[vdW-DF-cx] Li1 Ru1 Si1 Ta1(1 1 0) slab (F-43m), 10.6 Å film (remark: doubtful: it includes the strain energy of another functional's geometry): E_surf = 2.6 J/m²
[PET-OMAD-S (machine-learned potential)] BaMgGaSn2 (I-4m2), (100) surface, 7.0 Å film: E_surf = 0.6 J/m²